{"formula": "CuYZn5", "sg": "P4/mmm, no. 123", "xc": "PET-OMat-S (machine-learned potential)", "shear modulus (VRH average) [GPa]": 32.08, "polycrystalline Young's modulus (Hill) [GPa]": 83.39, "elastic stiffness coefficient c11 [GPa]": 111.2, "elastic stiffness coefficient c12 [GPa]": 36.85, "elastic stiffness coefficient c13 [GPa]": 57.33, "elastic stiffness coefficient c33 [GPa]": 100.4}